* NbV₆Sn₆ (P6/mmm, No. 191): r²SCAN G-modulus 84.9 GPa, modulus of elasticity 204 GPa, Poisson's ratio σ 0.20, density 7.84 g cm⁻³, K 112 GPa, universal anisotropy factor AU 0.05
* YNp₅P₆ (C2/m, No. 12): r²SCAN magnetic moment 1.62 μ_B/atom
* Au₅Al₂Bi (Immm, No. 71): r²SCAN Vzz at the Al nucleus -1.23 ×10²¹ V/m², Al quadrupolar asymmetry parameter ηQ 0.59, Al quadrupolar coupling constant CQ (absolute value) 4.37 MHz, frequency of the uppermost Al NQR line 1.24 MHz, Vzz at the Bi nucleus -11.8 ×10²¹ V/m², Bi quadrupolar asymmetry parameter ηQ 0.74
* Rh2PtSn (P4/mmm), 119Sn Mössbauer spectrum: r²SCAN Sn Mössbauer shift δ (w.r.t. CaSnO₃ or SnO₂) 1.39 mm/s, Sn quadrupole splitting 0.22 mm/s, Vzz at the Sn nucleus -2.62 ×10²¹ V/m², Sn quadrupolar asymmetry parameter ηQ 0.00
* Na₅InCl₆ (C2/m, No. 12): r²SCAN+rVV10 mean Bader charge on sodium atoms 0.88 e, mean Bader charge on indium atoms 0.76 e, mean Bader charge on chlorine atoms -0.86 e
* Ta3Mo (P21/m): r²SCAN mean Bader charge on tantalum atoms 0.22 e, mean Bader charge on molybdenum atoms -0.66 e
* Sc₃NiRh (P2₁/m, No. 11): r²SCAN elastic stiffness constant C46 2.9 GPa
* NiAuBi (F-43m, No. 216): r²SCAN formation energy per atom 0.06 eV/atom